Simulation summary

Compound  Space group  Theory  d_NN(Rh–B) [Å]  d_NN(Ca–Rh) [Å]
CaRh2B2  I4/mmm, no. 139  r²SCAN  2.10  3.12